With r2SCAN+U+rVV10, we obtain for AuCrF7 (P-1) a calculated density of 5.36 g cm⁻³ and an energy above the lowest-energy combination of other phases of 5 meV/atom.

Calculations on Cr2GaGe (P-4m2) with r2SCAN yield a calculated density of 6.73 g cm⁻³, an energy above the lowest-energy combination of other phases of 53 meV/atom, a crystal binding energy relative to isolated atoms of 3.45 eV/atom and a D(EF) of 0.28 per eV per atom.

With r2SCAN, we obtain for Fe4Rh3Pd (P4/mmm) a calculated density of 9.80 g cm⁻³, an energy above the lowest-energy combination of other phases of 43 meV/atom, a crystal binding energy relative to isolated atoms of 5.06 eV/atom and a D(EF) of 0.92 per eV per atom.

With r2SCAN+D4, we obtain for TeS2 (P2/c) a calculated density of 3.79 g cm⁻³ and an energy above the lowest-energy combination of other phases of 65 meV/atom.